Computed values

When PbSnP2 (space group R3m) is calculated with PET-MAD-S 1.6+D3(BJ) (machine-learned potential), the cell volume per atom is 31.1 Å3/atom.

When rhombohedral MgCa3LiB3N6 (space group R-3m) (under biaxial strain of +3.6% in the (0001) plane) is calculated with r2SCAN, the out-of-plane strain ε_⊥ for the (0001) orientation is -2.003 %.

We ran LDA on hexagonal Ru9Re (space group P-6m2) (under biaxial strain of -0.5% in the (0001) plane) and found that its out-of-plane strain ε_⊥ for the (0001) orientation is 0.263 %.

When CrWSb2 (space group P-3m1) is calculated with r2SCAN (remark: doubtful: it includes the strain energy of another functional's geometry), the ΔH_f is 0.34 eV per atom.